First-principles data

With PBEsol+SOC, we obtain for PrTeCl(100) (P4/nmm, No. 129) (6.6 Å film) a surface energy γ of 0.45 J/m2.
Calculations on AlGaNP(112̄0) (P3m1, No. 156) (7.0 Å film) with r²SCAN yield an IP of 5.56 eV.
Calculations on AlWTa₂ (P4/mmm, No. 123) with PBEsol yield a DOS within ~0.2 eV of E_F of 0.542 states/eV per atom, a Fermi velocity averaged over the Fermi surface of 3.829 10⁵ m/s, a modulus of rigidity (Hill average) of 91.45 GPa, an aggregate Young's modulus Y (VRH) of 239.2 GPa, an elastic stiffness c11 of 291.1 GPa and an elastic stiffness c12 of 179.4 GPa.
With BEEF-vdW, we obtain for In₄NAs₃ (P4̄m2, No. 115) a calculated HOMO-LUMO gap of 0.000 eV.
Calculations on the (110) surface of fluorite-type PtSn2 (Fm-3m) (4.6 Å film) with r2SCAN+SOC yield a surface energy γ of 0.75 J/m2.
Calculations on a neutral Al vacancy in Sc4PdZnAl2 (R-3m) (32-atom cell) with HSEsol yield a DOS within ~0.4 eV of E_F of 0.466 states/eV per atom.
With vdW-DF3-opt1, we obtain for La₃Si₂C₂(100) (I4/mmm, No. 139) (3.8 Å film) a surface energy γ of 1.21 J/m2.
With HSE06, we obtain for RuCaP(100) (P4/nmm, No. 129) (12.1 Å film) (remark: doubtful: it includes the strain energy of another functional's geometry) a surface energy γ of 1.23 J/m2.
Calculations on YSc4AlN6 (P3m1) with r2SCANh yield a calculated largest energy gap near the Fermi level of 1.025 eV and a calculated HOMO-LUMO gap of 1.025 eV.
Calculations on AlPS2Se2 (P222) with r2SCAN+D3(BJ) yield an a of 5.662 Å, a lattice parameter b of 5.928 Å and a unit-cell edge length c of 9.681 Å.
With HISS, we obtain for a (100) thin film of BiCdBaF (about 9 Å thick (on the ordered crystal's own axes), with Sb for the outermost Bi) an IP of 3.27 eV.
With HSE06, we obtain for Cd at the Al position (next to 4 Pt) in Al₃CuPt₂ (P4̄m2, No. 115) (1 in 12) (remark: doubtful: it includes the strain energy of another functional's geometry) a substitutional energy of 1.44 eV.
Calculations on Ga at the Sn position in SnHgCu₂SSe₃ (Cm, No. 8) (1 in 4) with r²SCAN yield an a of 8.119 Å, a lattice parameter b of 8.141 Å, a unit-cell edge length c of 6.951 Å, a mean distance between the dopant and its 4 nearest neighbours of 2.402 Å and a per-atom volume change ΔV/V_0 of -1.767 %.
Calculations on MnBiSe₃(100) (P2₁/m, No. 11) (12.0 Å film) with HSE06 yield a DOS within ~0.2 eV of E_F of 0.200 states/eV per atom, a near-E_F spin polarization of 100 % and a maximum site-projected spin moment of 4.117 Bohr magnetons.
Calculations on CoSc₄ (I4/m, No. 87) with HSE06 yield a DOS within ~0.2 eV of E_F of 0.669 states/eV per atom.
With LDA, we obtain for a neutral Sn-on-Cd antisite defect in SnCdNa₂O₄ (P2/m, No. 10) (32-atom cell, from the pure elements) (remark: doubtful: it includes the strain energy of another functional's geometry) a formation enthalpy of 0.80 eV.